DFT results

Formula  Space group  System  Functional  Result
tetragonal K2MgH4  I4/mmm, #139  (001) slab, film thickness 13.4 Å  HSE06  ionization energy 4.22 eV
rhombohedral ordered Zr0.25Ti0.75Te2  R-3m, #166  atomically thin sheet, 3L  HSE06+D3(BJ)  theoretical band gap 0.00 eV
tetragonal WMnRh6  P4/mmm, #123  -  r2SCAN  theoretical band gap 0.00 eV
Ti3TaNb3C7  R3m  -  LDA  density of states within about 0.4 eV of the Fermi level 0.304 states/eV per atom